Computed values

[r2SCAN+rVV10] cubic Ba4NaSb3O12 (Im-3m, no. 229): cohesion energy = 5.08 eV/atom
[r2SCAN+rVV10] cubic chromium (Im-3m, no. 229): cohesion energy = 3.75 eV/atom; vs observed: cohesive energy 397.2 kJ/mol, or 4.117 eV per atom
[r2SCAN+rVV10] CaZn2P2 (P-3m1): cohesion energy = 3.38 eV/atom
[r²SCAN] beryllonite (NaBePO4) (P21/c): cohesion energy = 5.48 eV/atom
[r²SCAN] BaFeSi4O10 (P4/ncc): cohesion energy = 6.25 eV/atom
[r2SCAN+rVV10] double perovskite tricalcium tungstate: cohesion energy = 6.32 eV/atom
[r²SCAN] B2 OsTi: cohesion energy = 7.21 eV/atom
[r2SCAN+rVV10] beta-magnesium silicide: cohesion energy = 3.02 eV/atom